Simulation summary

WRu2Ir [Cmcm, orthorhombic] / r2SCAN meta-GGA / computed electronic band gap: 0.00 eV
Al4GeO8 [C2/m, monoclinic] / HSE06 hybrid DFT / computed electronic band gap: 5.99 eV
InSiAsO6 [P-31c] / HSE06 hybrid DFT / computed electronic band gap: 4.76 eV
marcasite-type NiSe2 / HSE06 hybrid DFT / computed electronic band gap: 1.57 eV